gaseous [B(vinyl)Cl2]2 by PBE0-D3(BJ) -> coordination bond length B-C, central atom to ligand 1.535 Å, coordination bond length B-Cl, central atom to ligand 1.752 Å, central B atomic charge from intrinsic atomic orbitals 0.20 e, atoms-in-molecules (AIM) charge of the central B atom 2.05 e, r(M···M) between the two central atoms 3.810 Å
bare anatase TiO2(101), ordered monolayer of the sulfonic acid C8H18O3S (R-SO3H → RSO3* + H*, R = octyl, H* on a surface anion) by BEEF-vdW on rev-vdW-DF2 geometries (remark: not checked against measurements; a small difference, which magnifies errors) -> grafting energy per additional molecule between grafting densities of 2.58 and 3.45 nm⁻² (negative = favourable) -1.9 eV, grafting energy per additional molecule between grafting densities of 3.45 and 5.17 nm⁻² (negative = favourable) -0.5 eV
the aqueous half-reaction [Ni(OH)3(H2O)3] + H⁺ + e⁻ ⇌ [Ni(OH)2(H2O)4] by r2SCAN-D4/SMD//B3LYP-D4 with no outer waters (remark: the same calculation in ωB97M-V/SMD missed its lab check; the method's mean absolute error on like measurements is 0.26 V) -> standard reduction potential E° versus the standard hydrogen electrode 1.04 V
hydrogen-passivated (2×1) reconstruction of the silicon (001) surface, outside the reaction site, reaction Si2H6(g) → SiH3* + SiH3* (dissociative adsorption; SiH3 goes to the Si atom and SiH3 to the Ga atom) at the two atoms of one dimer (bare Si and bare Ga), A = 2.36 nm² per surface cell by rev-vdW-DF2//r2SCAN+rVV10 (remark: not checked against measurements) -> adsorption energy before reaction (negative if bound) -0.41 eV, reaction energy ΔE, separated reactants → product -1.34 eV
gas-phase reaction [In(OMe)]2 → 2 In(OMe) by ωB97M(2)//PBE0-D3(BJ) (remark: not checked against measurements) -> enthalpy of dissociation at 298 K 158.4 kJ/mol
otherwise clean Si(001)-2×1, with its top three layers of Ge, reaction Cl* + H* → HCl(g) (recombinative desorption) at neighbouring atoms of two dimers in one row (Ge-Cl and Ge-H), A = 2.36 nm² per surface cell by r2SCAN+rVV10 -> ΔZPE‡ -0.05 eV
splitting of SiH<sub>3</sub>SiH<sub>2</sub>SiH<sub>2</sub>* into SiH<sub>2</sub>SiH<sub>2</sub>* and SiH<sub>3</sub>* on the NiSi<sub>2</sub>(111) surface with silicon as the outermost layer by rev-vdW-DF2 (remark: not checked against measurements) -> energy of reaction with all species adsorbed separately -0.86 eV
one Li atom on free-standing monolayer 1H-MoSe2 with two neighbouring empty Se columns, where it lands, in a periodic sheet of 77 atoms by HSE06+rVV10 on r2SCAN+rVV10 geometries -> ε<sub>HOMO</sub> relative to E<sub>vac</sub> on the atom's side -5.51 eV, LUMO level, with the atom-side vacuum level as zero -5.05 eV
Si (001) (2×1 phase, H-capped elsewhere), band of the antisymmetric Si-H stretch of SiH3 bonded to Si (2 modes per cell) at the reacting site after the step Si2H6(g) → Si2H5* + H* (at the two atoms of one dimer (bare Si and bare Si)), in-plane cell area of 2.4 nm² by r2SCAN+rVV10 (remark: not checked against measurements; this method's intensities are noisy on Si and Ge, and weak ones by twofold or more; the product may have lower forms) -> IR intensity per cell with the field normal to the surface 72 km/mol
triclinic molybdenum pentachloride (MoCl<sub>5</sub>) (space group P-1) by optB88-vdW//rev-vdW-DF2 (remark: not checked against measurements; has imaginary modes; open d shells are described poorly without a U) -> ΔH<sub>f</sub>(298 K) from Mo(s) and Cl<sub>2</sub>(g, 1 bar), harmonic approximation -1.059 eV atom⁻¹
the reaction Al(N(CH3)3)* → Al* + N(CH3)3* on Al-terminated Al3Ta(110) by rev-vdW-DF2 (remark: this method missed its lab check) -> forward barrier E<sub>a</sub>,fwd, referenced to the adsorbed reactant 0.22 eV
cubic aluminum arsenide (AlAs) (space group F-43m), C substituting for Al at the (110) antiphase boundary, after shear displacement parallel to the boundary plane, starting from the ideal structure, defect charge q = +1 by PBEsol on r2SCAN geometries (remark: not checked against measurements; the reference site may not be converged) -> ΔE<sub>seg</sub> (site adjacent to the fault plane, nearest position, negative = segregation favored) -1.443 eV
clean (110) surface of RuAl, surface Ru atom (bonded to 6 Al and 4 Ru, and to O and C of the adsorbate; 0.1 Å above the adsorbate-free surface's top heavy atom; one of 2 alike) beside intact adsorbed CoCp(CO)2, at a coverage of 1.00/nm² by PBEsol ΔSCF on r2SCAN+rVV10 geometries (remark: its lab check passed, but had no case like this) -> XPS chemical shift of Ru 3d5/2 from the substrate component 0.21 eV
amorphous In-Ga-Zn oxide (In:Ga:Zn = 1:3:6), Zn atom (bonded to 4 O at 1.97 to 2.11 Å), defect-free, quenched sample 4 by LAK on r2SCAN geometries (remark: such values missed their lab check; a learned potential made the glass) -> ⁶⁷Zn C_Q 44.1 MHz
amorphous Si3N4 with 4.3 NH2 and 4.3 NH per nm², reaction [C2H3O2]* + TiCl4 → Cl* + [C2H3O2]TiCl3 at a full inhibitor layer of acetic acid (bound by AcOH + NH2* → C2H3O2* + NH3; 4.3 per nm²), less one molecule per cell,, 1.16 nm² cell by r2SCAN+rVV10 (remark: not checked against measurements; its edge-sharing tetrahedra may be unusually reactive; one patch of a glass that a learned potential made; the slab has a lower form) -> saddle-point energy relative to the isolated reactants 0.78 eV, activation energy from the adsorbed state 2.21 eV, E(adsorbed products) − E(separated reactants) -0.37 eV, overall reaction energy, separated reactants to separated products 0.22 eV
diamond-structure Si (Fd-3m) in which Sb replaces 1.85% of the atoms (N_Sb = 9.2×10²⁰ cm⁻³), periodic charge-neutral doping, pristine r2SCAN lattice constants, SOC not included by HSE06 on r2SCAN geometries (remark: not checked against measurements) -> number of conduction-band electrons per donor 1, calculated energy gap of the pure host crystal 1.149 eV